Calculations on V2MoFe (Fm-3m) with PBEsol+SOC yield a density of states within about 0.2 eV of the Fermi level of 0.589 states/eV per atom.

With r2SCAN, we obtain for orthorhombic TaW3Mo4 (Pmmm, No. 47) (+1.5% biaxial strain in the (100) plane) a density of states within about 0.2 eV of the Fermi level of 0.506 states/eV per atom and a mean in-plane stress, positive in tension of 7.871 GPa.

Calculations on tetragonal BaCaGa (I4mm, No. 107) with r²SCAN+SOC yield a density of states within about 0.2 eV of the Fermi level of 0.737 states/eV per atom and a mean Fermi velocity of 4.111 10⁵ m/s.

With r2SCAN, we obtain for Sc2Cu2C (R-3m) a density of states within about 0.2 eV of the Fermi level of 0.358 states/eV per atom, a Drude plasma energy (mean over directions) of 3.849 eV, a Drude plasma energy (in the basal plane) of 4.116 eV, a Drude plasma energy (along c) of 3.249 eV, a resistivity times mean free path, ρλ (mean over directions) of 17.55 10⁻¹⁶ Ω m² and a resistivity times mean free path, ρλ (in the basal plane) of 16.65 10⁻¹⁶ Ω m².

Calculations on orthorhombic TaW2Ti (Imm2, No. 44) (on the lattice of TaW2Mo) with HSEsol yield a density of states within about 0.2 eV of the Fermi level of 0.678 states/eV per atom and a mean Fermi velocity of 5.222 10⁵ m/s.

With AM05, we obtain for ZrTiAs (I4/mmm) (at 10 GPa) a density of states within about 0.2 eV of the Fermi level of 0.522 states/eV per atom.

Calculations on rhombohedral VS2 (R-3m, No. 166) (-1.6% biaxial strain in the (0001) plane) with r²SCAN+D3(BJ) yield a density of states within about 0.2 eV of the Fermi level of 0.676 states/eV per atom, a mean Fermi velocity of 3.317 10⁵ m/s, an energy relative to the unstrained cell of 30.09 meV/atom and a mean in-plane stress, positive in tension of -3.436 GPa.

With LDA, we obtain for tetragonal IrAlCu2 (P4mm, No. 99) a density of states within about 0.2 eV of the Fermi level of 0.292 states/eV per atom and a mean Fermi velocity of 6.275 10⁵ m/s.

Experiment gives unstrained MnPd (CuAuI type, P4/mmm) an ordered moment of 4.4 μB (for Mn, 298 K, neutron diffraction). Calculations on CsCl-type MnPd (-2% biaxial strain in the (110) plane) with r2SCAN (remark: not the ground state) yield a density of states within about 0.2 eV of the Fermi level of 0.454 states/eV per atom, a spin polarisation near the Fermi level of -40.68 %, a largest spin moment on one atom of 4.206 μB and a mean in-plane stress, positive in tension of -4.317 GPa.

Calculations on rhombohedral Ba2Mg3Ag (R-3m, No. 166) with rVV10 yield a density of states within about 0.2 eV of the Fermi level of 0.949 states/eV per atom.

Calculations on trigonal Nb2W3Mo4 (P-3m1, No. 164) (+1% biaxial strain in the (0001) plane, other dimensions held) with r2SCAN yield a density of states within about 0.2 eV of the Fermi level of 0.438 states/eV per atom, an energy relative to the unstrained cell of 5.897 meV/atom and a mean in-plane stress, positive in tension of 5.741 GPa.

With LDA, we obtain for AlHfZn (I4mm) a density of states within about 0.2 eV of the Fermi level of 0.521 states/eV per atom and a mean Fermi velocity of 5.081 10⁵ m/s.

With SG4, we obtain for YCo2Si2 (I4/mmm) a density of states within about 0.2 eV of the Fermi level of 0.561 states/eV per atom.

With r²SCAN+D3(BJ), we obtain for orthorhombic PtNO2F6 (Cmmm, No. 65) (at 3 GPa) a density of states within about 0.2 eV of the Fermi level of 0.524 states/eV per atom, a spin polarisation near the Fermi level of -93.70 % and a largest spin moment on one atom of 0.412 μB.

Calculations on tetragonal Fe4Ni5 (I4/mmm, No. 139) with r²SCAN+rVV10 yield a density of states within about 0.2 eV of the Fermi level of 0.863 states/eV per atom, a spin polarisation near the Fermi level of -68.61 % and a largest spin moment on one atom of 3.035 μB.

With optPBE-vdW, we obtain for hexagonal SnSi3 (P-6m2, No. 187) (on the lattice of GeSi3) a density of states within about 0.2 eV of the Fermi level of 0.124 states/eV per atom.

With HSE06, we obtain for rhombohedral Y2GeC (R-3m, No. 166) a density of states within about 0.2 eV of the Fermi level of 0.167 states/eV per atom and a mean Fermi velocity of 9.729 10⁵ m/s.

Calculations on Pd2CuZn5 (I4/mmm) with vdW-DF-cx yield a density of states within about 0.2 eV of the Fermi level of 0.311 states/eV per atom.

Calculations on CaRhN (P4/mmm) with r²SCAN-L yield a density of states within about 0.2 eV of the Fermi level of 0.461 states/eV per atom and a mean Fermi velocity of 6.310 10⁵ m/s.

With LAK, we obtain for hexagonal TaRhNi (P63/mmc, No. 194) (remark: doubtful) a density of states within about 0.2 eV of the Fermi level of 0.392 states/eV per atom.

With HSE06, we obtain for tetragonal Zr2VC3 (I4/mmm, No. 139) a density of states within about 0.2 eV of the Fermi level of 0.285 states/eV per atom.

Calculations on orthorhombic GeSi3C3Sn (Pmm2, No. 25) with LDA yield a density of states within about 0.2 eV of the Fermi level of 0.180 states/eV per atom.

Calculations on LuNi4Ge (F-43m) (on the lattice of LuNi4Sn) with HSE12s yield a density of states within about 0.2 eV of the Fermi level of 0.534 states/eV per atom.

With SCAN, we obtain for TaNbAsP (Pmm2) (-1% biaxial strain in the (001) plane) a density of states within about 0.2 eV of the Fermi level of 0.107 states/eV per atom.